Simulation summary

MnF5 (space group Pnma) was studied in r2SCAN+U+rVV10, where its first-order pressure coefficient of the electronic gap equals -69.5 meV/GPa, its calculated derivative of the band gap with respect to ln V equals 1.20 eV, its calculated direct-gap volume deformation potential aV equals 1.20 eV, its log-log slope of magnetic moment versus volume equals 0.00 and its bulk modulus −V(∂P/∂V) equals 17.3 GPa.
Li3PO4 (space group Pnma) was studied in DFT-r2SCAN, where its first-order pressure coefficient of the electronic gap equals 82.2 meV/GPa, its calculated derivative of the band gap with respect to ln V equals -6.27 eV, its calculated direct-gap volume deformation potential aV equals -6.35 eV and its bulk modulus −V(∂P/∂V) equals 76.3 GPa.